First-principles data

We ran LDA on the (100) surface of Ca2RhF8 in C2/m (9.0 Å film) and found that its mean density of states in a window of roughly ±0.2 eV centred on E_F is 0.490 states/eV per atom and its spin polarization ratio near the Fermi energy is -98.20 %.
When a (010)-oriented Ca3Pd2Sn3 surface in C2/m (4.6-Å-thick slab) is calculated with HSE06 (remark: doubtful), the mean density of states in a window of roughly ±0.2 eV centred on E_F is 0.330 states/eV per atom.
When a (110)-oriented Heusler TaCo2Ga surface (8.3-Å-thick slab) is calculated with PBEsol, the mean density of states in a window of roughly ±0.2 eV centred on E_F is 0.849 states/eV per atom, the spin polarization ratio near the Fermi energy is 3.41 % and the maximum atom-resolved spin moment is 0.247 μ_B.
When BaRhCu2 in R-3m is calculated with r2SCAN+SOC, the mean density of states in a window of roughly ±0.2 eV centred on E_F is 0.490 states/eV per atom and the mean Fermi speed is 4.941 10⁵ m/s.
When a (101)-oriented BaIr2B2 surface in I4/mmm (7.4-Å-thick slab) is calculated with r2SCAN, the mean density of states in a window of roughly ±0.2 eV centred on E_F is 0.450 states/eV per atom.
When a (11-20)-oriented MnFe2Ni surface in P3m1 (3.7-Å-thick slab) is calculated with LDA, the mean density of states in a window of roughly ±0.2 eV centred on E_F is 1.026 states/eV per atom, the spin polarization ratio near the Fermi energy is -62.42 % and the maximum atom-resolved spin moment is 4.159 μ_B.
We ran HSE06 on the (10-10) surface of Y3Rh2NiIn3 in P-62m (19.3 Å film) and found that its mean density of states in a window of roughly ±0.2 eV centred on E_F is 0.492 states/eV per atom.
We ran r2SCAN on a (11-20)-oriented Ti4SnN2O surface in P-6m2 (4.6-Å-thick slab) and found that its mean density of states in a window of roughly ±0.2 eV centred on E_F is 0.626 states/eV per atom.
When TiIr2 in Cmmm is calculated with TM, the mean density of states in a window of roughly ±0.2 eV centred on E_F is 0.580 states/eV per atom.
When a (100)-oriented Rb2VCl4Br2 surface in I4/mmm (10.6-Å-thick slab) is calculated with PBEsol, the mean density of states in a window of roughly ±0.2 eV centred on E_F is 0.774 states/eV per atom, the spin polarization ratio near the Fermi energy is 100 % and the maximum atom-resolved spin moment is 1.078 μ_B.
When a (100)-oriented CaPt2GaSi surface in P4/nmm (6.2-Å-thick slab) is calculated with HSE12s, the mean density of states in a window of roughly ±0.2 eV centred on E_F is 0.357 states/eV per atom.
We ran HSE06 on a (001) film of Ta4NbC5 (about 9 Å thick, with Ti for the outermost Ta) and found that its mean density of states in a window of roughly ±0.2 eV centred on E_F is 0.155 states/eV per atom.